Simulation summary

With r²SCAN, we obtain for Sr2NiAl in R3m a density of states within about 0.2 eV of the Fermi level of 0.814 states/eV per atom and a mean Fermi velocity of 3.986 10⁵ m/s.